Calculated properties

* MoRh<sub>4</sub>Ir in Cmmm: DFT-r2SCAN ΔH<sub>f</sub> -0.21 eV per atom